r2SCAN, averaged at 300 K gives ClILu2O2 (space group P4mm) an average hole effective mass of 0.70 m_e.
r2SCAN+rVV10, averaged at 300 K predicts that CrLiSeTe (space group R3m) has an average hole effective mass of 0.61 m_e.
r2SCAN+rVV10, averaged at 300 K predicts that MoRe2Se4 (space group P-1) has an average hole effective mass of 1.25 m_e.
r2SCAN+rVV10, averaged at 300 K gives AsO3Tl (space group R-3) an average hole effective mass of 0.52 m_e.
a calculation of effective masses (r2SCAN on HSE06+D3's structure, without spin-orbit coupling) predicts that AsKSn (space group R3m) has an average hole effective mass of 0.42 m_e, a DOS effective mass of electrons mde of 1.15 m_e, an electron effective mass in the lightest direction of 0.26 m_e, an electron effective mass in the heaviest direction of 0.54 m_e, an energy of the next band above the CBM at the same k-point, relative to the CBM of 1.78 eV and a DOS effective mass md* for holes of 1.51 m_e.
a calculation of effective masses (r2SCAN on HSE06+D3's structure, without spin-orbit coupling) predicts that Mg2P2Se6 (space group R-3) has an average hole effective mass of 0.97 m_e, a DOS effective mass of electrons mde of 2.89 m_e, an electron effective mass in the lightest direction of 0.43 m_e, an electron effective mass in the heaviest direction of 47.56 m_e, an energy of the next band above the CBM at the same k-point, relative to the CBM of 0.23 eV and a DOS effective mass md* for holes of 4.01 m_e.
r2SCAN, averaged at 300 K gives antimony telluride (Sb2Te3) (space group C2/m) an average hole effective mass of 0.17 m_e. In experiments on Sb2Te3 (trigonal, R-3m), the hole mass is 0.34 m_e (density-of-states).
r2SCAN, averaged at 300 K gives As2FeKZn (space group I-4m2) an average hole effective mass of 0.49 m_e.
r2SCAN+rVV10, averaged at 300 K gives half-Heusler ScPtSb (space group F-43m) an average hole effective mass of 0.35 m_e.
r2SCAN, averaged at 300 K gives MnNaSb (space group P4/nmm) an average hole effective mass of 0.63 m_e.
r2SCAN, averaged at 300 K predicts that BaIn4P4Sr (space group P-3m1) has an average hole effective mass of 0.17 m_e.
a calculation of effective masses (r2SCAN on HSE06+D3's structure, without spin-orbit coupling) predicts that BrClSc2Se2 (space group Pmm2) has an average hole effective mass of 0.57 m_e, a DOS effective mass of electrons mde of 1.79 m_e, an electron effective mass in the lightest direction of 1.23 m_e, an electron effective mass in the heaviest direction of 1.69 m_e, an energy of the next band above the CBM at the same k-point, relative to the CBM of 0.05 eV and a DOS effective mass md* for holes of 1.61 m_e.
r2SCAN+D4, averaged at 300 K predicts that BrHg2 (space group C2/m) has an average hole effective mass of 0.29 m_e.
a calculation of effective masses (r2SCAN on HSE06's structure, without spin-orbit coupling) predicts that LiZn3AsSe2 (space group Imm2) has an average hole effective mass of 0.47 m_e, a DOS effective mass of electrons mde of 0.11 m_e, an electron effective mass in the lightest direction of 0.11 m_e, an electron effective mass in the heaviest direction of 0.13 m_e, an energy of the next band above the CBM at the same k-point, relative to the CBM of 2.04 eV and a DOS effective mass md* for holes of 1.08 m_e.
a calculation of effective masses (r2SCAN on HSE06+D3's structure, without spin-orbit coupling) gives GaISe (space group Pmn21) an average hole effective mass of 0.74 m_e, a DOS effective mass of electrons mde of 0.30 m_e, an electron effective mass in the lightest direction of 0.19 m_e, an electron effective mass in the heaviest direction of 0.48 m_e, an energy of the next band above the CBM at the same k-point, relative to the CBM of 0.49 eV and a DOS effective mass md* for holes of 1.40 m_e.
a calculation of effective masses (r2SCAN on HSE06's structure, without spin-orbit coupling) predicts that ZnGaSnP3 (space group Cc) has an average hole effective mass of 0.41 m_e, a DOS effective mass of electrons mde of 0.17 m_e, an electron effective mass in the lightest direction of 0.14 m_e, an electron effective mass in the heaviest direction of 0.17 m_e, an energy of the next band above the CBM at the same k-point, relative to the CBM of 0.13 eV and a DOS effective mass md* for holes of 0.75 m_e.
r2SCAN, averaged at 300 K gives Mn2SSe (space group P63/mmc) an average hole effective mass of 0.55 m_e.
r2SCAN+rVV10, averaged at 300 K gives CuTe2Y (space group P3m1) an average hole effective mass of 0.44 m_e.
r2SCAN, averaged at 300 K gives NaBeSb (space group P63/mmc) an average hole effective mass of 0.42 m_e.
a calculation of effective masses (r2SCAN on HSE06's structure, without spin-orbit coupling) predicts that K2SrNb2O7 (space group I4/mmm) has an average hole effective mass of 3.96 m_e, a DOS effective mass of electrons mde of 1.17 m_e, an electron effective mass in the lightest direction of 0.32 m_e, an energy of the next band above the CBM at the same k-point, relative to the CBM of 0.08 eV, a DOS effective mass md* for holes of 7.51 m_e and a hole effective mass in the lightest direction of 2.71 m_e.
r2SCAN, averaged at 300 K gives Na3HSe (space group Pm-3m) an average hole effective mass of 1.19 m_e.
r2SCAN, averaged at 300 K predicts that GaNbO6Pb2 (space group Cm) has an average hole effective mass of 0.75 m_e.
r2SCAN+D4, averaged at 300 K gives NeP2 (space group P63/mmc) an average hole effective mass of 2.01 m_e.
r2SCAN, averaged at 300 K predicts that infinite-layer FeO2Sr has an average hole effective mass of 0.817 m_e.